According to LAK on r2SCAN geometries, an O atom (bonded to 1 In, 1 Ga and 1 Zn; 2.93 Å from the defect) at an O vacancy holding one H (charge +1; as H on metal; the missing O was bonded to 1 In, 1 Ga and 1 Zn; nearest metals Zn at 1.9 Å, Ga at 2.0 Å, In at 2.2 Å, Ga at 2.6 Å and Ga at 2.9 Å) in amorphous InGaZnO4 (remark: such values missed their lab check; a learned potential made the glass; the sign means little, as η is near 1) has a C_Q (e²qQ/h) of ¹⁷O of 4.81 MHz.